Calculated properties

r2SCAN meta-GGA run on Ru2InSn (Fm-3m) finished: electrons per atom (filled shells, Sn 5s) = 1.1, band centre from the Fermi level (filled shells, Sn 5s) = -8.48 eV, electrons per atom (filled shells, Sn 5p) = 2.4, band centre from the Fermi level (filled shells, Sn 5p) = -4.16 eV
r2SCAN+U run on Ba2Ti2O5 (Imma) finished: mean Bader charge (Ba) = 1.50 e, mean Bader charge (Ti) = 1.93 e, mean Bader charge (O) = -1.38 e